reaction chd* → cyclo[CH2CHCHCHCHCH]* + H* on Ru(0001) precovered with 1.3 cod per nm², 1.59 nm² cell, chd: 1,3-cyclohexadiene, cod: 1,5-cyclooctadiene
functional: RPBE//rev-vdW-DF2
remark: any barrier to entering the layer is left out
apparent activation energy relative to the gas-phase reactant: -0.15 eV